First-principles data

| compound | space group | system | functional | remark | result | measured |
|---|---|---|---|---|---|---|
| InGaSeTe | P-6m2 | - | PET-OMat-S+D3(BJ) (machine-learned potential) | - | C44 11.32 GPa; ν_VRH 0.258 | - |
| PdNi7 | Fm-3m | - | DFT-PBEsol | - | C44 138.1 GPa; largest single-site spin moment (m_max) 0.742 Bohr magnetons; ν_VRH 0.303; speed of sound (longitudinal, polycrystalline) 6.033 km s⁻¹; speed of sound (shear waves, polycrystal) 3.207 km s⁻¹; elastic-constant Debye temperature TD 479.9 K | - |
| ZrGeSi4N8 | I-4 | - | PET-OMat-S (machine-learned potential) | - | C44 130.2 GPa; ν_VRH 0.331; speed of sound (longitudinal, polycrystalline) 8.603 km s⁻¹; speed of sound (shear waves, polycrystal) 4.323 km s⁻¹; elastic-constant Debye temperature TD 648.5 K | - |
| Mg2PCl | R3m | - | SevenNet-l3i5+D3(BJ) (machine-learned potential) | - | C44 11.70 GPa | - |
| Ca2ZnO2Cl2 | I4/mmm | - | SevenNet-0 (machine-learned potential) | - | C44 24.96 GPa; ν_VRH 0.284; speed of sound (longitudinal, polycrystalline) 5.468 km s⁻¹; speed of sound (shear waves, polycrystal) 3.005 km s⁻¹; elastic-constant Debye temperature TD 389.4 K | - |
| VBa2SbO6 | P4/mmm | - | MACE-MPA-0 (machine-learned potential) | - | C44 80.28 GPa | - |
| Cd6S3Se2Te | P31m | - | Stillinger-Weber (force field) | - | C44 30.63 GPa | - |
| Ga3InP4 | P-4m2 | - | PET-OMat-S+D3(BJ) (machine-learned potential) | - | C44 54.29 GPa; ν_VRH 0.266; calculated Vickers hardness (empirical relation) 6.358 GPa; speed of sound (longitudinal, polycrystalline) 5.523 km s⁻¹; speed of sound (shear waves, polycrystal) 3.117 km s⁻¹; elastic-constant Debye temperature TD 371.5 K | - |
| rutile vanadium(IV) oxide | P4_2/mnm | - | MACE-MPA-0 (machine-learned potential) | doubtful: it relaxed to a cell whose proportions differ from the given one's by over 8% | C44 84.79 GPa; ν_VRH 0.321 | - |
| CaB2PtO6 | R-3 | - | PET-OMat-S (machine-learned potential) | - | C44 39.81 GPa; ν_VRH 0.324; speed of sound (longitudinal, polycrystalline) 5.868 km s⁻¹; speed of sound (shear waves, polycrystal) 2.992 km s⁻¹; elastic-constant Debye temperature TD 449.2 K | - |
| Ni2Co3Si10 | R-3m | - | MACE-MPA-0 (machine-learned potential) | - | C44 56.23 GPa | - |
| TiZrS2Se2 | P3m1 | - | PBE+D3(BJ) | doubtful | C44 17.50 GPa; ν_VRH 0.213 | - |
| Al4NP3 | R3m | constrained to the Ga4NP3 lattice | GFN1-xTB (tight binding) | - | C44 28.94 GPa | - |
| Sc2Ga2AlN5 | R3m | - | MACE-MPA-0 (machine-learned potential) | - | C44 107.0 GPa; ν_VRH 0.260; speed of sound (longitudinal, polycrystalline) 8.374 km s⁻¹; speed of sound (shear waves, polycrystal) 4.768 km s⁻¹; elastic-constant Debye temperature TD 728.6 K | - |
| AlScN2 | P4/mmm | - | PET-OMat-S (machine-learned potential) | - | C44 186.6 GPa | - |
| GaAs | P63mc | on the lattice of InAs | DFT-PBEsol | - | C44 26.93 GPa; speed of sound (longitudinal, polycrystalline) 3.829 km s⁻¹; speed of sound (shear waves, polycrystal) 2.646 km s⁻¹; elastic-constant Debye temperature TD 282.0 K | unstrained GaAs (F-43m): longitudinal speed of sound = 5.2 km/s (293 K), transverse speed of sound = 3.35 km/s (single crystal, 300 K, piezoelectrically active shear mode), Debye temperature = 350 K |
| Al5N2PAs2 | R3m | - | DFT-PBE | - | C44 39.23 GPa; ν_VRH 0.366; calculated Vickers hardness (empirical relation) 4.051 GPa; speed of sound (longitudinal, polycrystalline) 6.218 km s⁻¹; speed of sound (shear waves, polycrystal) 2.858 km s⁻¹; elastic-constant Debye temperature TD 370.1 K | - |
| palladium | - | - | DFT-PBE | - | C44 64.88 GPa; ν_VRH 0.380; speed of sound (longitudinal, polycrystalline) 4.435 km s⁻¹; speed of sound (shear waves, polycrystal) 1.951 km s⁻¹; elastic-constant Debye temperature TD 264.0 K | C44 = 72 GPa (cubic, single crystal, 298 K, adiabatic), Poisson's ratio = 0.375, longitudinal speed of sound = 4372 m/s (polycrystal, 293 K), transverse speed of sound = 1900 m/s (fcc), Debye temperature = 275 K (fcc, calorimetric, approximate) |
| MgCdCl4 | I-4 | - | MACE-MPA-0 (machine-learned potential) | doubtful: it relaxed to a cell whose proportions differ from the given one's by over 8% | C44 4.21 GPa | - |
| Sn2Au3Cu3 | P-6m2 | - | MACE-MPA-0 (machine-learned potential) | - | C44 28.35 GPa | - |
| AuNaC2N2 | R-3 | - | MACE-MPA-0 (machine-learned potential) | - | C44 7.37 GPa; ν_VRH 0.348; speed of sound (longitudinal, polycrystalline) 3.049 km s⁻¹; speed of sound (shear waves, polycrystal) 1.472 km s⁻¹; elastic-constant Debye temperature TD 186.2 K | - |
| Bi3Sb5 | R3m | - | DFT-PBE | - | C44 22.02 GPa; ν_VRH 0.247; speed of sound (longitudinal, polycrystalline) 2.831 km s⁻¹; speed of sound (shear waves, polycrystal) 1.642 km s⁻¹; elastic-constant Debye temperature TD 167.6 K | - |
| AlGaSb2 | R3m | - | PET-OMAD-S+D3(BJ) (machine-learned potential) | - | C44 24.56 GPa; ν_VRH 0.282; calculated Vickers hardness (empirical relation) 4.210 GPa; speed of sound (longitudinal, polycrystalline) 4.256 km s⁻¹; speed of sound (shear waves, polycrystal) 2.345 km s⁻¹; elastic-constant Debye temperature TD 256.7 K | Al0.5Ga0.5Sb (alloy, F-43m): Knoop hardness = 335 kgf/mm² (polycrystal) |
| Co3Pt3Cu2 | R3m | - | EAM (force field) | - | C44 49.06 GPa | - |